Computed values

WMoS2Se2 [Pm], sheet, 2 layers; LDA; ionization potential: 5.4 eV
BiSbSeTe2 [C2/m], sheet, 1 layer; PBE+D3(BJ); electron affinity: 4.3 eV